Computed values

an N dangling bond (backed by two Si) near the interface of SiO2 on Si3N4, 6.6 Å into the amorphous Si3N4 from interface 2 by TASK (remark: one site in one model; the glass itself may hold the carrier; the same calculation in HSE06 missed its lab check) => transition level above valence band of amorphous Si3N4 (+1/0) 0.24 eV, transition level above valence band of amorphous Si3N4 (0/-1) 0.94 eV